Within DFT (PBE), a (110)-oriented surface of coloradoite (HgTe) (14.0 Å thick film) is found to have an electron affinity of 4.48 eV. Experiment gives HgTe (F-43m) an electron affinity of 5.5 eV.
AlGa7P2As6 [Cm] was studied in DFT (PBEsol), where its mean electron effective mass equals 0.06 m_e.